SG4 predicts that the (11-20) surface of silver orthotellurate (Ag<sub>6</sub>TeO<sub>6</sub>) (R-3, #148) (10.3 Å thick film) has a CBM depth below vacuum of 4.7 eV. MS-PBEl gives the (100) Pd<sub>4</sub>AgSn surface (C2/m, #12) (16.8 Å thick film) a D(E) averaged from about 0.2 eV below to about 0.2 eV above E<sub>F</sub> of 0.473 states/eV per atom. HSEsol+SOC predicts that the (010) InAl<sub>4</sub>P<sub>4</sub>As surface (Imm2, #44) (7.9 Å thick film) has a calculated E<sub>g</sub> (direct) of 1.892 eV. HISS predicts that the (001) YPo surface (Fm-3m, #225) (9.4 Å thick film) (remark: doubtful: it includes the strain energy of another functional's geometry) has a surface energy γ of 0.3 J/m2. DFT (PBEsol) predicts that Y3BiTe2 (C2/m) has a bulk modulus K of 65 GPa. HSE06 hybrid DFT gives a neutral Cr vacancy (V<sub>Cr</sub>) (14-fold site) in Mo<sub>4</sub>Cr<sub>5</sub> (I4/mmm, #139) (molybdenum-rich, 27 atoms/cell) (remark: doubtful: it includes the strain energy of another functional's geometry) a formation energy of 3.4 eV. r2SCAN-L gives In<sub>3</sub>GaAl<sub>8</sub>As<sub>12</sub> (Cm, #8) (remark: doubtful: it includes the strain energy of another functional's geometry) a formation energy from the elements of -0.5 eV atom⁻¹. HSE06 hybrid DFT gives a Bi substitutional on Si (Bi<sub>Si</sub>) in CaMoSiO<sub>5</sub> (C2/c, #15) (1/4 substitution) (remark: doubtful: the run may have ended in a false, metastable or unconverged electronic or spin state) a calculated largest energy gap near the Fermi level of 0.347 eV, a calculated E<sub>LUMO</sub> − E<sub>HOMO</sub> of 0.000 eV and a highest spin magnetic moment among all atomic sites of 1.131 μB. rVV10 gives a Te substitutional on S (Te<sub>S</sub>) (site 2 of 3) in V<sub>2</sub>Pt<sub>2</sub>S<sub>3</sub>Se<sub>5</sub> (Cm, #8) (1/6 substitution) (remark: doubtful: it relaxed to a cell whose proportions differ from the given one's by over 8%) a D(E) averaged from about 0.4 eV below to about 0.4 eV above E<sub>F</sub> of 0.474 states/eV per atom, a spin polarization near the Fermi level of 50.99 %, a total spin magnetic moment of the cell of 3.793 μB and a highest spin magnetic moment among all atomic sites of 1.040 μB. DFT-LDA predicts that the (100) La<sub>3</sub>Si<sub>2</sub>C<sub>2</sub> surface (I4/mmm, #139) (3.8 Å thick film) has a D(E) averaged from about 0.2 eV below to about 0.2 eV above E<sub>F</sub> of 0.808 states/eV per atom. PBEsol+DMFT predicts that RuSi<sub>4</sub>P<sub>4</sub> (P1, #1) has a largest paramagnetic-state d-shell local moment at long times of 0.027 μB and a max. instantaneous d moment of 1.350 μB. r2SCAN+rVV10 predicts that Ni substituting for Si in CrMnIrSi (F-43m) (1 in 8) has a D(E) averaged from about 0.4 eV below to about 0.4 eV above E<sub>F</sub> of 0.359 states/eV per atom, a spin polarization near the Fermi level of 76.08 %, a total spin magnetic moment of the cell of 60 μB and a highest spin magnetic moment among all atomic sites of 3.879 μB. optPBE-vdW predicts that a neutral La antisite on the Zn site (La<sub>Zn</sub>) (4-fold site) in LaZn<sub>3</sub>Si (I4mm, #107) (25-atom simulation cell) has a D(E) averaged from about 0.4 eV below to about 0.4 eV above E<sub>F</sub> of 0.365 states/eV per atom. r2SCAN+rVV10 gives a neutral O interstitial in MnNi14As (P4/mmm) (32-atom cell, from the pure elements) (remark: doubtful: it includes the strain energy of another functional's geometry) a formation energy of 0.4 eV. DFT (PBEsol) gives ordered LaGa<sub>0.8</sub>Al<sub>0.2</sub> (P4/mmm, #123) a D(E) averaged from about 0.4 eV below to about 0.4 eV above E<sub>F</sub> of 0.667 states/eV per atom. HSE06+D3(BJ) predicts that a sheet of HfPtS<sub>4</sub> (C2/m, #12) (thickness 1 layer) has a CBM depth below vacuum of 4.5 eV.